vacuum-separated HfO2 (010) slab containing 6 cation planes and constructed from the non-centrosymmetric orthorhombic structure (space group Pca2_1), polar axis c, with 1 NH3 taken up on each face per 26 Å² cell by r2SCAN+rVV10 (remark: not checked against measurements) → tensile surface stress along the 5.04 Å in-plane lattice vector (compression negative) -2.15 N/m, tension-positive surface stress at right angles to the cell's 5.04 Å side 0.77 N/m, magnitude of the surface shear stress along the 5.04 Å cell edge 0.58 N/m